Computed values

Calculations on a surface Pt atom (bonded to 9 Pt, and to Si of the adsorbate; 0.2 Å above the adsorbate-free surface's top heavy atom) beside the adsorbed product of the step SiCl4 → SiCl3* + Cl* on bare Pt(111) (coverage 0.94 per nm²) with PBEsol ΔSCF on r2SCAN+rVV10 geometries (remark: its lab check passed, but had no case like this; the program warned about the relaxation's electronic state; the product may have lower forms) yield a Pt 4f7/2 binding energy (referenced to the Fermi level, calibrated to one measured line) of 71.66 eV and a binding energy offset of the platinum 4f7/2 photoemission peak from the substrate's own peak of 0.59 eV.